First-principles data

With HSE06 hybrid DFT, we obtain for a silver interstitial defect (Agᵢ) in Mg₃CdTe₄ (P-43m) (ordered phase of the alloy) (remark: the guest may have taken a host atom's site) a shortest Ag–Te bond length, q = -1 of 2.70 Å. With HSE06 hybrid DFT, we obtain for substitutional silver on the cadmium site (Ag_Cd) in CdTe a shortest Ag–Te bond length, q = 0 of 2.76 Å, a Δr(Ag) from the lattice site, q = 0 of 0.01 Å, a shortest Ag–Te bond length, q = -1 of 2.77 Å and a Δr(Ag) from the lattice site, q = -1 of 0.00 Å.